formula & symmetry & case & theory & remark & hole effective mass (harmonic mean over directions) [m0] \\
\hline
ZrGeO4 & I-4m2 & at 8 GPa & PBEsol & doubtful & 4.445 \\